AuSn (space group P2_1/m)
functional: optPBE-vdW
near-Fermi-level density of states (DOS, window half-width ≈ 0.2 eV): 0.460 states/eV per atom
average band velocity magnitude at E_F: 9.642 10⁵ m/s

Mn3Co (space group Pm-3m)
functional: mBEEF
remark: doubtful
near-Fermi-level density of states (DOS, window half-width ≈ 0.2 eV): 1.190 states/eV per atom
average band velocity magnitude at E_F: 3.243 10⁵ m/s

Hf2S (space group P63/mmc)
functional: DFT (LDA)
near-Fermi-level density of states (DOS, window half-width ≈ 0.2 eV): 0.437 states/eV per atom

MgHfPtZn (space group F-43m), +0.75% biaxial strain in the (001) plane
functional: DFT (r2SCAN)
near-Fermi-level density of states (DOS, window half-width ≈ 0.2 eV): 0.426 states/eV per atom
average band velocity magnitude at E_F: 4.530 10⁵ m/s
total energy per atom referenced to zero strain: 0.596 meV atom⁻¹
average in-plane stress (σ_xx + σ_yy)/2 (tensile > 0): 0.830 GPa